First-principles data

clean α-Al₂O₃(0001), C atom (bonded to 3 H and B, and to Al of the surface) of intact adsorbed BMe3, 0.73 nm⁻² coverage | r2SCAN on r2SCAN+rVV10 geometries | ground-state Bader charge of C -0.80 e | Bader charge of C with the core hole (hole charge included) -1.44 e | Bader electrons gained by the adsorbate upon core-hole creation (overestimates the charge transfer) 0.13